Q: What does PBEsol give for KCuCl2 (I-42d) (+1.5% biaxial strain in the (001) plane)?
A: The total (electronic + ionic) dielectric constant is 9.7.

Q: What does BLYP give for HfTiSi (P-62m)?
A: The density of electronic states g(E) within roughly 0.2 eV on either side of the Fermi level is 0.657 states/eV per atom.

Q: What does PBEsol give for AlBNP (Pmc21) (+3% biaxial strain in (100), no Poisson relaxation)?
A: The E_strained − E_unstrained is 25.34 meV atom⁻¹ and the avg. in-plane stress (+ = tension) is 11.13 GPa.

Q: What does SG4 give for Li2Ba2SbBi (P-6m2)?
A: The Debye temperature from elastic constants is 218.2 K.

Task: estimate the HSE06 result for MgHf2B6 (P6/mmm).
Answer: density of electronic states g(E) within roughly 0.2 eV on either side of the Fermi level 0.138 states/eV per atom, G_Hill 218.2 GPa, Young's modulus E in the Hill approximation 494.3 GPa, C11 565.4 GPa, C12 76.80 GPa and C13 75.09 GPa

Q: What does r2SCAN give for MgAgZn4Al6 (C2/m)?
A: The V/N is 16.1 Å3/atom.

In the lab, unstrained MnPt3 (Cu3Au type, Pm-3m) shows an ordered moment of 3.6 μB (for Mn, 77 K, atomically ordered).
Q: What does r²SCAN+rVV10 give for Cu3Au-type MnPt3 ((110) in-plane biaxial strain of +0.8%)?
A: The density of electronic states g(E) within roughly 0.2 eV on either side of the Fermi level is 0.722 states/eV per atom, the average band velocity magnitude at EF is 4.684 10⁵ m/s, the spin polarization near the Fermi level is 20.88 % and the largest atomic spin magnetic moment is 4.051 Bohr magnetons.

As measured, unstrained ZnSe (wurtzite, P63mc) has a band gap of 2.8 eV (300 K, direct).
Q: What does HSE06 give for wurtzite ZnSe (P63mc) (-3% biaxial strain in the (10-10) plane)?
A: The calculated lowest direct bandgap is 2.545 eV.

Task: estimate the r2SCAN result for Sr2H2BrI (P4mm).
Answer: total (electronic + ionic) dielectric constant 8.6

Q: What does HSE06 give for LaPtZn (P-6m2)?
A: The C44 is 16.41 GPa.

Task: estimate the HSE06 result for ZrMoS3Te (P3m1).
Answer: density of electronic states g(E) within roughly 0.2 eV on either side of the Fermi level 0.265 states/eV per atom

Q: What does WC give for Ta4Cr3 (I4/mmm)?
A: The density of electronic states g(E) within roughly 0.2 eV on either side of the Fermi level is 1.128 states/eV per atom.